Computed values

When a surface Ir atom (bonded to 9 Ir, and to C of the adsorbate; 0.1 Å above the adsorbate-free surface's top heavy atom; one of 3 alike) beside intact adsorbed CF on pristine iridium (111) substrate (areal coverage of 0.98 per square nanometer) is calculated with r2SCAN ΔSCF on r2SCAN+rVV10 geometries (remark: its lab check passed, but had no case like this), the core-level Ir 4f7/2 binding energy (from the Fermi level, calibrated to one measured line) is 60.55 eV, the core-level Ir 4f7/2 binding-energy shift (relative to the substrate's own line) is -0.26 eV, the initial-state part of the Ir 4f7/2 shift (relative to the substrate's own line) is -0.35 eV and the final-state (screening) part of the Ir 4f7/2 shift (relative to the substrate's own line) is 0.09 eV.